We ran DFT-PBEsol on titanium monosulphide (R-3m, rhombohedral) and found that its density of states within about 0.2 eV of the Fermi level is 0.811 states/eV per atom.
When BaPd2P2 (P4/mmm, tetragonal) is calculated with DFT-PBEsol, the density of states within about 0.2 eV of the Fermi level is 0.358 states/eV per atom.
When KNdTe2 (R-3m) is calculated with WC, the density of states within about 0.2 eV of the Fermi level is 3.986 states/eV per atom, the mean Fermi velocity is 0.264 10⁵ m/s, the spin polarisation near the Fermi level is 100 % and the largest spin moment on one atom is 3.207 μB.
We ran DFT (LDA) on Ge3Sn (P-4m2, tetragonal) (+1% biaxial strain in the (100) plane) and found that its density of states within about 0.2 eV of the Fermi level is 0.061 states/eV per atom, its energy relative to the unstrained cell is 1.840 meV/atom and its mean in-plane stress, positive in tension is 1.242 GPa.
When Co3PdSi4 (R3, rhombohedral) (on the lattice of Co3NiSi4) is calculated with DFT-PBEsol, the density of states within about 0.2 eV of the Fermi level is 0.394 states/eV per atom.
We ran LDA (VWN) on rock-salt HfC (Fm-3m) and found that its density of states within about 0.2 eV of the Fermi level is 0.146 states/eV per atom.
We ran r2SCAN+rVV10 on TaNbC2 (Pmmn, orthorhombic) (on the lattice of TaNbN2) and found that its density of states within about 0.2 eV of the Fermi level is 0.299 states/eV per atom.
We ran rev-vdW-DF2 on rock-salt vanadium(IV) carbide (+2% biaxial strain in the (001) plane) and found that its density of states within about 0.2 eV of the Fermi level is 0.591 states/eV per atom, its mean Fermi velocity is 4.511 10⁵ m/s, its energy relative to the unstrained cell is 15.59 meV/atom and its mean in-plane stress, positive in tension is 13.31 GPa.
When Zn2TeS (P4/mmm, tetragonal) is calculated with DFT (LDA), the density of states within about 0.2 eV of the Fermi level is 0.306 states/eV per atom and the mean Fermi velocity is 5.978 10⁵ m/s.
When VNbCB (R3m, rhombohedral) (+1% uniaxial strain along [0001]) is calculated with PW91, the density of states within about 0.2 eV of the Fermi level is 0.497 states/eV per atom, the mean Fermi velocity is 3.551 10⁵ m/s, the energy relative to the unstrained cell is 1.016 meV/atom and the uniaxial stress, positive in tension is 3.219 GPa.
When Hf2NbTaSi4 (Pmmm, orthorhombic) (at 12 GPa) is calculated with DFT-PBEsol, the density of states within about 0.2 eV of the Fermi level is 0.476 states/eV per atom.
We ran DFT-PBEsol on HfTiN2 (Pmmn, orthorhombic) (-1.5% biaxial strain in the (001) plane) and found that its density of states within about 0.2 eV of the Fermi level is 0.343 states/eV per atom, its energy relative to the unstrained cell is 9.003 meV/atom and its mean in-plane stress, positive in tension is -9.191 GPa.
When Sc2AlP3 (P-6m2, hexagonal) (on the lattice of Sc2AlAs3) is calculated with rSCAN, the density of states within about 0.2 eV of the Fermi level is 0.157 states/eV per atom.
We ran DFT-PBEsol on boron monophosphide (P-6m2, hexagonal) and found that its density of states within about 0.2 eV of the Fermi level is 0.298 states/eV per atom, its mean Fermi velocity is 15.19 10⁵ m/s and its energy relative to the wurtzite structure is 1213 meV/atom.
We ran DFT-r2SCAN on SbNbP2Cl2 (P3m1, trigonal) and found that its density of states within about 0.2 eV of the Fermi level is 0.488 states/eV per atom.
When TiWSi4 (Amm2) (+2% uniaxial strain along [100]) is calculated with DFT-r2SCAN, the density of states within about 0.2 eV of the Fermi level is 0.462 states/eV per atom.